a-InGaZnO (In:Ga:Zn = 2:1:3), O atom (bonded to 2 In and 1 Ga; 2.49 Å from the defect) at an O vacancy (charge +2; the missing O was bonded to 1 In, 1 Ga and 2 Zn; nearest metals Zn at 1.8 Å, In at 2.1 Å, Zn at 2.5 Å, Ga at 2.7 Å and Zn at 3.1 Å) / HSE06 on r²SCAN geometries (remark: such values missed their lab check; a learned potential made the glass; includes a lasting rearrangement of the glass) / C_Q(¹⁷O) 6.41 MHz
reduced-density amorphous InGaZnO4 (ρ = 4.75 g cm⁻³), O atom (bonded to 2 In and 1 Zn; 3.32 Å from the defect) at interstitial H (charge -1; as H on metal; nearest metals In at 1.8 Å, Ga at 2.7 Å, Zn at 2.8 Å, Ga at 3.1 Å and In at 3.3 Å) / LAK on r²SCAN geometries (remark: such values missed their lab check; a learned potential made the glass; usually not the lowest form at this charge; the sign means little, as η is near 1) / C_Q(¹⁷O) -5.24 MHz
amorphous In-Ga oxide (In:Ga = 1:1), O atom (bonded to 2 In and 1 Ga at 1.84 to 2.20 Å), defect-free, quenched sample 3 / r²SCAN with semicore states (remark: such values missed their lab check; a learned potential made the glass) / C_Q(¹⁷O) 4.88 MHz
amorphous In-Zn oxide (In:Zn = 1:5), O atom (bonded to 1 In and 3 Zn; 3.25 Å from the defect) at interstitial H (charge -1; as a hydroxyl; nearest metals In at 2.3 Å, Zn at 2.4 Å, Zn at 2.5 Å, Zn at 2.5 Å and Zn at 2.6 Å) / r2SCAN (remark: such values missed their lab check; a learned potential made the glass; metals trap two of the electrons, and in HSE06 such forms are almost never as stable as charge +1) / C_Q(¹⁷O) 2.37 MHz / quadrupolar asymmetry parameter η_Q 0.85
amorphous In-Ga-Zn oxide (In:Ga:Zn = 2:1:2), O atom (bonded to 3 Zn at 1.93 to 1.97 Å), defect-free, quenched sample 4 / HSE06 on r²SCAN geometries (remark: such values missed their lab check; a learned potential made the glass) / C_Q(¹⁷O) 3.93 MHz
a-InGaZnO (In:Ga:Zn = 4:2:3), O atom (bonded to 2 In, 1 Ga and 1 Zn; to 2 In and 1 Zn without the defect; 3.60 Å from the defect) at interstitial H (charge -1; as a hydroxyl; nearest metals In at 2.3 Å, In at 2.5 Å, Zn at 2.5 Å, In at 2.6 Å and In at 2.8 Å) / r2SCAN (remark: such values missed their lab check; a learned potential made the glass; metals trap two of the electrons, and in HSE06 such forms are almost never as stable as charge +1) / C_Q(¹⁷O) 2.00 MHz / quadrupolar asymmetry parameter η_Q 0.65
gallium zinc oxide (amorphous, 1 Ga per 5 Zn), O atom (bonded to 4 Zn; 2.87 Å from the defect) (the higher in coupling of 2 such) at an O vacancy holding two H (charge +2; as one H on metal and a hydroxyl; the missing O was bonded to 2 Ga and 1 Zn; nearest metals Ga at 1.4 Å, Zn at 1.9 Å, Ga at 2.3 Å, Zn at 3.6 Å and Zn at 3.6 Å) / LAK on r²SCAN geometries (remark: such values missed their lab check; a learned potential made the glass; includes a lasting rearrangement of the glass) / C_Q(¹⁷O) 1.72 MHz
amorphous In-Zn oxide (In:Zn = 1:1), O atom (bonded to 3 In and 1 Zn; 2.84 Å from the defect) at an O vacancy (charge +2; the missing O was bonded to 1 In and 3 Zn; nearest metals Zn at 2.3 Å, Zn at 2.3 Å, Zn at 2.5 Å, In at 2.5 Å and Zn at 3.0 Å) / r2SCAN (remark: such values missed their lab check; a learned potential made the glass) / C_Q(¹⁷O) 2.88 MHz / quadrupolar asymmetry parameter η_Q 0.69
Ga2O3 in the amorphous phase, O atom (neighbours Ga at 1.87 Å (which has 4 O), Ga at 1.91 Å (4 O), Ga at 1.93 Å (5 O); 2.3 Å from the defect) at an O vacancy (charge +2; the missing O was bonded to 3 Ga; nearest metals Ga at 2.0 Å, Ga at 2.1 Å, Ga at 2.7 Å, Ga at 3.0 Å and Ga at 3.0 Å) / HSE06 on r²SCAN geometries (remark: such values missed their lab check; a learned potential made the glass) / C_Q(¹⁷O) 6.78 MHz / quadrupolar asymmetry parameter η_Q 0.19
a-InGaZnO (In:Ga:Zn = 5:1:6), O atom (bonded to 2 In and 2 Zn; 2.63 Å from the defect) at interstitial H (charge +1; as a hydroxyl; nearest metals Zn at 2.6 Å, Zn at 2.6 Å, In at 2.6 Å, Zn at 2.8 Å and Zn at 2.8 Å) / r2SCAN (remark: such values missed their lab check; a learned potential made the glass; includes a lasting rearrangement of the glass) / C_Q(¹⁷O) 2.05 MHz / quadrupolar asymmetry parameter η_Q 0.14
a-InGaZnO (In:Ga:Zn = 1:3:6), O atom (bonded to 3 Ga; 2.92 Å from the defect) at an O vacancy holding one H (charge +1; as H on metal; the missing O was bonded to 1 Ga and 3 Zn; nearest metals Ga at 1.7 Å, Zn at 2.1 Å, Zn at 2.4 Å, Zn at 2.8 Å and Zn at 3.3 Å) / r2SCAN (remark: such values missed their lab check; a learned potential made the glass) / C_Q(¹⁷O) 5.51 MHz / quadrupolar asymmetry parameter η_Q 0.81
a-InGaZnO (In:Ga:Zn = 3:2:1), O atom (bonded to 2 In and 1 Ga at 1.82 to 2.14 Å), melt-quench model no. 1, without defects / HSE06 on r²SCAN geometries (remark: such values missed their lab check; a learned potential made the glass) / C_Q(¹⁷O) 5.40 MHz
amorphous In-Ga-Zn oxide (In:Ga:Zn = 3:1:1), O atom (bonded to 3 In and 1 Ga; 2.85 Å from the defect) at interstitial H (charge +1; as a hydroxyl; nearest metals In at 2.4 Å, In at 2.5 Å, In at 2.6 Å, Ga at 3.1 Å and In at 3.1 Å) / LAK on r²SCAN geometries (remark: such values missed their lab check; a learned potential made the glass; the sign means little, as η is near 1) / C_Q(¹⁷O) -1.46 MHz
a-InGaZnO (In:Ga:Zn = 1:3:2), O atom (bonded to 1 In and 2 Ga; 2.48 Å from the defect) at an O vacancy holding one H (charge -1; as H on metal; the missing O was bonded to 1 In, 1 Ga and 2 Zn; nearest metals Zn at 1.4 Å, Ga at 1.6 Å, Zn at 2.3 Å, In at 2.4 Å and Ga at 3.4 Å) / LAK on r²SCAN geometries (remark: such values missed their lab check; a learned potential made the glass; it may ionize in a larger cell; metals trap two of the electrons, and in HSE06 such forms are almost never as stable as charge +1) / C_Q(¹⁷O) 4.45 MHz
indium zinc oxide (amorphous, 1 In per 3 Zn), O atom (bonded to 4 Zn at 1.94 to 2.15 Å), melt-quench model no. 2, without defects / r2SCAN (remark: such values missed their lab check; a learned potential made the glass) / C_Q(¹⁷O) -1.79 MHz / quadrupolar asymmetry parameter η_Q 0.49
indium zinc oxide (amorphous, 1 In per 2 Zn), O atom (bonded to 2 In and 2 Zn; 3.97 Å from the defect) at an O vacancy holding one H (charge -1; as H on metal; the missing O was bonded to 1 In and 3 Zn; nearest metals In at 1.9 Å, Zn at 1.9 Å, Zn at 2.3 Å, Zn at 2.4 Å and Zn at 3.6 Å) / r2SCAN (remark: such values missed their lab check; a learned potential made the glass; it may ionize in a larger cell; metals trap two of the electrons, and in HSE06 such forms are almost never as stable as charge +1) / C_Q(¹⁷O) 3.85 MHz / quadrupolar asymmetry parameter η_Q 0.44
a-InGaZnO (In:Ga:Zn = 2:2:1), O atom (bonded to 2 In and 1 Ga at 1.83 to 2.11 Å), melt-quench model no. 8, without defects / r²SCAN with semicore states (remark: such values missed their lab check; a learned potential made the glass) / C_Q(¹⁷O) 6.09 MHz
a-InGaZnO (In:Ga:Zn = 3:1:2), O atom (bonded to 2 In and 1 Ga; 2.60 Å from the defect) at an O vacancy (charge 0; the missing O was bonded to 2 In, 1 Ga and 1 Zn; nearest metals In at 1.5 Å, In at 1.7 Å, Ga at 2.3 Å, Zn at 2.9 Å and Ga at 3.4 Å) / r2SCAN (remark: such values missed their lab check; a learned potential made the glass; includes a lasting rearrangement of the glass) / C_Q(¹⁷O) 5.00 MHz / quadrupolar asymmetry parameter η_Q 0.47
indium gallium oxide (amorphous, 3 In per 1 Ga), O atom (bonded to 2 In and 1 Ga at 1.84 to 2.20 Å), melt-quench model no. 3, without defects / HSE06 on r²SCAN geometries (remark: such values missed their lab check; a learned potential made the glass) / C_Q(¹⁷O) 6.07 MHz
amorphous In-Ga-Zn oxide (In:Ga:Zn = 10:1:1), O atom (bonded to 2 In and 1 Zn; to 3 In and 1 Zn without the defect; 2.68 Å from the defect) at interstitial H (charge -1; as a hydroxyl; nearest metals Zn at 2.5 Å, In at 2.6 Å, In at 2.6 Å, In at 3.0 Å and In at 3.3 Å) / HSE06 on r²SCAN geometries (remark: such values missed their lab check; a learned potential made the glass; it may ionize in a larger cell; metals trap two of the electrons, and in HSE06 such forms are almost never as stable as charge +1) / C_Q(¹⁷O) 3.38 MHz
amorphous Ga-Zn oxide (Ga:Zn = 5:1), O atom (neighbours Ga at 1.88 Å (which has 4 O), Ga at 1.92 Å (5 O), Zn at 1.93 Å (5 O); 2.4 Å from the defect) at interstitial H (charge -1; as H on metal; nearest metals Ga at 1.7 Å, Ga at 2.0 Å, Ga at 2.5 Å, Zn at 2.9 Å and Ga at 3.1 Å) / r2SCAN (remark: such values missed their lab check; a learned potential made the glass; usually not the lowest form at this charge) / C_Q(¹⁷O) 4.78 MHz / quadrupolar asymmetry parameter η_Q 0.04
In2O3 in the amorphous phase, O atom (bonded to 4 In; 2.76 Å from the defect) at an O vacancy (charge 0; the missing O was bonded to 4 In; nearest metals In at 1.6 Å, In at 1.8 Å, In at 2.4 Å, In at 2.5 Å and In at 3.7 Å) / r2SCAN (remark: such values missed their lab check; a learned potential made the glass) / C_Q(¹⁷O) 1.68 MHz / quadrupolar asymmetry parameter η_Q 0.27
a-InGaZnO (In:Ga:Zn = 1:1:4), O atom (bonded to 1 Ga and 3 Zn at 1.87 to 2.04 Å), melt-quench model no. 3, without defects / HSE06 on r²SCAN geometries (remark: such values missed their lab check; a learned potential made the glass) / C_Q(¹⁷O) 2.50 MHz
amorphous Ga-Zn oxide (Ga:Zn = 1:1), O atom (bonded to 3 Ga; 2.86 Å from the defect) at interstitial H (charge +1; as a hydroxyl; nearest metals Ga at 2.2 Å, Zn at 2.4 Å, Zn at 2.5 Å, Zn at 2.6 Å and Ga at 2.7 Å) / HSE06 on r²SCAN geometries (remark: such values missed their lab check; a learned potential made the glass) / C_Q(¹⁷O) 5.05 MHz
a-InGaZnO (In:Ga:Zn = 1:1:2), O atom (bonded to 2 In and 1 Zn; 3.17 Å from the defect) at an O vacancy holding one H (charge +1; as H on metal; the missing O was bonded to 1 In, 1 Ga and 2 Zn; nearest metals Zn at 1.9 Å, Zn at 1.9 Å, In at 2.3 Å, Ga at 2.9 Å and Ga at 3.6 Å) / LAK on r²SCAN geometries (remark: such values missed their lab check; a learned potential made the glass) / C_Q(¹⁷O) 6.22 MHz
amorphous In-Ga-Zn oxide (In:Ga:Zn = 2:1:1), O atom (bonded to 2 In and 2 Zn; 2.83 Å from the defect) at interstitial H (charge +1; as a hydroxyl; nearest metals Zn at 2.5 Å, In at 2.5 Å, In at 2.6 Å, Ga at 2.7 Å and In at 3.1 Å) / r2SCAN (remark: such values missed their lab check; a learned potential made the glass) / C_Q(¹⁷O) -2.48 MHz / quadrupolar asymmetry parameter η_Q 0.68